{"compound": "non-crystalline SiO₂ carrying 4.1 Si-CH₃ terminations per nm² of surface", "system": "surface Si atom (bonded to 2 O and C, and to O of the adsorbate; 1.8 Å below the adsorbate-free surface's top heavy atom) beside reacted MeCHO (turned into C3H7O (with CH3 from the slab, on Si)), coverage 0.69 per nm²", "method": "r²SCAN on r²SCAN+rVV10 geometries", "remark": "one small patch, and a learned potential made the glass; other products may be lower", "ground-state Bader charge of Si [e]": 3.12, "Bader charge of Si with the core hole (hole charge included) [e]": 3.01}
{"compound": "clean (100) surface of silicon with p(2×2) ordering of buckled dimers", "system": "surface Si atom (bonded to 3 Si, and to C of the adsorbate; 0.2 Å below the adsorbate-free surface's top heavy atom) beside reacted AlMeCl2 (split into AlCl2 (on Si) and CH3 (on Si)), coverage 0.85 per nm²", "method": "r²SCAN on r²SCAN+rVV10 geometries", "remark": "other products may be lower", "ground-state Bader charge of Si [e]": 0.81, "Bader charge of Si with the core hole (hole charge included) [e]": -0.61}